{"compound": "amorphous In-Ga-Zn oxide (In:Ga:Zn = 1:1:4)", "system": "Zn atom (bonded to 3 O and 1 H; to 4 O without the defect; 1.80 Å from the defect) at an O vacancy holding one H (charge -1; as H on metal; the missing O was bonded to 1 In, 1 Ga and 2 Zn; nearest metals Ga at 1.9 Å, Zn at 2.1 Å, In at 2.4 Å, Zn at 2.6 Å and In at 3.3 Å)", "method": "r2SCAN meta-GGA", "remark": "not checked against measurements; a learned potential made the glass; it may ionize in a larger cell; metals trap two of the electrons, and in HSE06 such forms are almost never as stable as charge +1; without the cell's charged background, about 0.2 eV higher per unit of positive charge; with the core hole its sign may differ", "initial-state Zn 1s binding-energy shift (relative to its element's mean in the defect-free film) [eV]": 0.68, "initial-state Zn 1s binding-energy shift (relative to the same atom without the defect) [eV]": 0.65}
{"compound": "anatase TiO2", "space_group": "I41/amd", "system": "Ca migration by the interstitial mechanism, path: the lowest for long-range travel, charge +2", "method": "r2SCAN meta-GGA", "remark": "a rival form or path lies close; it may have changed its form; not checked against measurements", "migration barrier at -2% biaxial strain in the (001) plane [eV]": 1.005, "migration barrier at +2% biaxial strain in the (001) plane [eV]": 0.855}